Computed values

[optB88-vdW//r2SCAN+rVV10] amorphous SiO2 with 4.1 OH/nm², reaction O-H* + SiH3(NiPr2) → O-SiH3* + HNiPr2 (SiH3(NiPr2) = (diisopropylamino)silane), A = 1.45 nm² per cell (remark: r2SCAN+rVV10 missed its lab check on barriers; one patch of a glass that a learned potential made; the reference surface relaxed to a lower form; the slab has a lower form): activation barrier from the adsorbed state = 0.29 eV, transition-state level, with the zero of energy at the separated reactants = -1.09 eV
[RPBE//r2SCAN+rVV10] Si(100)-(2×1) with one NH2 and one H per dimer, all NH2 on the same side of the dimer row, reaction N-H* + SiH2Cl2 → N-SiH2Cl* + HCl (first ligand exchange), A = 1.18 nm² per surface cell (remark: r2SCAN+rVV10 missed its lab check on barriers; a barrierless path may exist; a lower path may exist; the saddle covers only part of the step): activation barrier relative to an intermediate = 0.08 eV, ΔE‡ measured from the infinitely separated reactants = 0.76 eV, ΔE‡_overall, largest rise from any state to a subsequent one, desorption step included = 0.76 eV
[r2SCAN+rVV10] amorphous Si3N4 with 4.3 NH2 and 4.3 NH per nm², reaction N-H* + Si3H8 → N-SiH(SiH3)2* + H2, 1.16 nm² cell (remark: this method missed its lab check on barriers; a higher saddle may lie on the way; a lower path may exist; its edge-sharing tetrahedra may be unusually reactive; one patch of a glass that a learned potential made; the slab has a lower form): activation barrier from the adsorbed state = 1.45 eV, transition-state level, with the zero of energy at the separated reactants = 0.85 eV
[r2SCAN+rVV10] amorphous HfO2 with 6.7 OH/nm², reaction C3H9OSi* + H* → C3H10OSi at a full inhibitor layer of methoxytrimethylsilane (bound by SiMe3(OMe) + H* → SiC3H9* + CH4O; 2.5 per nm²), A = 1.19 nm² per cell (remark: this method missed its lab check on layers' densities and losses; one patch of a glass that a learned potential made): energy barrier = 0.80 eV, reaction energy before product desorption = 0.79 eV, reaction energy to the separated products = 2.28 eV, byproduct desorption energy, E_des = 1.49 eV